Computed values

Q: What does PET-OMAD-S (machine-learned potential) give for orthorhombic ordered Zr0.5Ti0.5O2 (Cmmm) (+1.6% biaxial strain in the (100) plane, other dimensions held)?
A: The energy difference ΔE with respect to the unstrained lattice is 9.755 meV/atom and the mean in-plane stress (negative in compression) is 8.197 GPa.

Task: estimate the MACE-MPA-0 (machine-learned potential) result for tetragonal TiHfPb2O6 (I4/m) (+1.5% uniaxial strain along [100]).
Answer: energy difference ΔE with respect to the unstrained lattice 1.728 meV/atom and stress along the uniaxial loading direction (positive for tension) 2.757 GPa

Task: estimate the DFT-PBEsol result for tetragonal ordered In0.5Al0.5P (P-4m2) (+2.4% uniaxial strain along [001]).
Answer: energy difference ΔE with respect to the unstrained lattice 2.771 meV/atom and stress along the uniaxial loading direction (positive for tension) 1.687 GPa

Task: estimate the Stillinger-Weber (force field) result for Zn2STe (R3m) (-0.8% biaxial strain in the (0001) plane).
Answer: energy difference ΔE with respect to the unstrained lattice 2.045 meV/atom and mean in-plane stress (negative in compression) -1.733 GPa

Task: estimate the DFT-r2SCAN result for cubic pyrochlore yttrium digermanate (-1.2% uniaxial strain along [111]).
Answer: energy difference ΔE with respect to the unstrained lattice 1.636 meV/atom and stress along the uniaxial loading direction (positive for tension) -3.751 GPa

Task: estimate the DFT-PBE result for rhombohedral cesium monoxide (R-3m) (-3% biaxial strain in the (0001) plane, other dimensions held).
Answer: energy difference ΔE with respect to the unstrained lattice 6.622 meV/atom and mean in-plane stress (negative in compression) -0.878 GPa

Task: estimate the MACE-MPA-0 (machine-learned potential) result for monoclinic IrRu3O8 (C2/m) (-0.75% biaxial strain in the (001) plane).
Answer: energy difference ΔE with respect to the unstrained lattice 0.921 meV/atom and mean in-plane stress (negative in compression) -1.781 GPa

Q: What does PET-MAD-S 1.6 (machine-learned potential) give for orthorhombic W6Nb (Fmmm) (-3% uniaxial strain along [100], other dimensions held)?
A: The energy difference ΔE with respect to the unstrained lattice is 17.74 meV/atom and the stress along the uniaxial loading direction (positive for tension) is -11.98 GPa.

Q: What does PET-OMAD-S (machine-learned potential) give for LaRh2As2 (P4/nmm) (+1.5% biaxial strain in the (001) plane)?
A: The energy difference ΔE with respect to the unstrained lattice is 3.770 meV/atom and the mean in-plane stress (negative in compression) is 1.951 GPa.

Task: estimate the DFT-PBEsol result for tetragonal silver copper selenide (P4/nmm) (+1.5% uniaxial strain along [110], other dimensions held).
Answer: energy difference ΔE with respect to the unstrained lattice 1.037 meV/atom and stress along the uniaxial loading direction (positive for tension) 1.420 GPa

Task: estimate the DFT-r2SCAN result for rhombohedral HfSiC2 (R3m) (+2.25% shear strain between [11-20] and [1-100]).
Answer: energy difference ΔE with respect to the unstrained lattice 2.211 meV/atom and σ_shear 2.356 GPa

Task: estimate the SevenNet-0 (machine-learned potential) result for orthorhombic ordered NiGe0.5Si0.5 (Pmn21) (-2.4% uniaxial strain along [100]).
Answer: energy difference ΔE with respect to the unstrained lattice 0.535 meV/atom and stress along the uniaxial loading direction (positive for tension) -0.519 GPa

Q: What does rev-vdW-DF2 give for trigonal ScGe2SbTe5 (P3m1) (-3% biaxial strain in the (0001) plane)?
A: The energy difference ΔE with respect to the unstrained lattice is 14.56 meV/atom and the mean in-plane stress (negative in compression) is -2.730 GPa.

Q: What does GFN1-xTB (tight binding) give for a 2D sheet of carbon (-3% biaxial strain in its plane)?
A: The energy difference ΔE with respect to the unstrained lattice is 77.07 meV/atom and the average in-plane stress (tensile positive) is -16.93 N/m.

Q: What does GFN1-xTB (tight binding) give for rhombohedral V2Ti3N5 (R-3m) (+3% uniaxial strain along [0001])?
A: The energy difference ΔE with respect to the unstrained lattice is 6.395 meV/atom and the stress along the uniaxial loading direction (positive for tension) is 6.798 GPa.

Task: estimate the PBE+D3(BJ) result for orthorhombic Al2Se2ClBr (Pmm2) (-2.4% biaxial strain in the (001) plane).
Answer: energy difference ΔE with respect to the unstrained lattice 11.06 meV/atom and mean in-plane stress (negative in compression) -3.289 GPa